{"compound": "amorphous In-Ga-Zn oxide (In:Ga:Zn = 1:1:4)", "system": "O atom (bonded to 1 In and 2 Zn; 3.62 Å from the defect) at an O vacancy with one H 2.1 Å away (charge -1; as H on metal; the missing O was bonded to 1 Ga and 2 Zn; the metals nearest to the vacant site are Ga at 1.5 Å, Zn at 1.6 Å, Zn at 1.9 Å, Ga at 3.3 Å and Zn at 3.4 Å)", "method": "r²SCAN", "remark": "not checked against measurements; a learned potential made the glass; it may ionize in a larger cell; metals trap two of the electrons, and in HSE06 such forms are almost never as stable as charge +1; without the cell's charged background, about 0.2 eV higher per unit of positive charge; with the core hole its sign may differ", "O 1s XPS binding energy shift (initial-state approximation) referenced to the mean of all O sites in the defect-free film [eV]": -0.64, "initial-state O 1s core-level binding energy shift relative to the same atom in the defect-free structure [eV]": -0.02}
{"compound": "InGaZnO4 (amorphous, quench rate = 3 K/ps)", "system": "O atom (bonded to 1 Ga and 2 Zn; 3.75 Å from the defect) at an O vacancy (charge +2; the missing O was bonded to 1 In and 1 Ga; nearest metals In at 2.3 Å, Zn at 2.9 Å, Ga at 3.1 Å, In at 3.2 Å and In at 3.3 Å)", "method": "r²SCAN", "remark": "not checked against measurements; a learned potential made the glass; includes a lasting rearrangement of the glass; without the cell's charged background, about 0.2 eV higher per unit of positive charge; with the core hole its sign may differ", "O 1s XPS binding energy shift (initial-state approximation) referenced to the mean of all O sites in the defect-free film [eV]": 0.20, "initial-state O 1s core-level binding energy shift relative to the same atom in the defect-free structure [eV]": 0.06}
{"compound": "a-In-Zn-O (cation ratio In:Zn = 1:2)", "system": "O atom (neighbours Zn at 1.93 Å (which has 4 O), In at 2.06 Å (5 O), In at 2.14 Å (6 O); 3.21 Å from the defect) at an O vacancy holding one H (charge +1; as H on metal; the missing O was bonded to 3 Zn; nearest metals Zn at 1.7 Å, Zn at 1.8 Å, Zn at 2.7 Å, Zn at 2.9 Å and Zn at 3.2 Å)", "method": "r²SCAN", "remark": "not checked against measurements; a learned potential made the glass; without the cell's charged background, about 0.2 eV higher per unit of positive charge; with the core hole its sign may differ", "O 1s XPS binding energy shift (initial-state approximation) referenced to the mean of all O sites in the defect-free film [eV]": -0.92, "initial-state O 1s core-level binding energy shift relative to the same atom in the defect-free structure [eV]": -0.50}
{"compound": "amorphous In-Zn oxide (In:Zn = 5:1)", "system": "O atom (bonded to 2 In and 2 Zn; 3.53 Å from the defect) at an O vacancy holding one H (charge +1; as H on metal; the missing O was bonded to 4 In; nearest metals In at 2.0 Å, In at 2.3 Å, In at 2.5 Å, In at 2.9 Å and Zn at 3.4 Å)", "method": "r²SCAN", "remark": "not checked against measurements; a learned potential made the glass; without the cell's charged background, about 0.2 eV higher per unit of positive charge; with the core hole its sign may differ", "O 1s XPS binding energy shift (initial-state approximation) referenced to the mean of all O sites in the defect-free film [eV]": -0.24, "initial-state O 1s core-level binding energy shift relative to the same atom in the defect-free structure [eV]": -0.12}